{"formula": "rhombohedral Co3Y2Ge", "sg": "R-3m", "xc": "PET-OMat-S (machine-learned potential)", "formation enthalpy [eV per atom]": -0.4}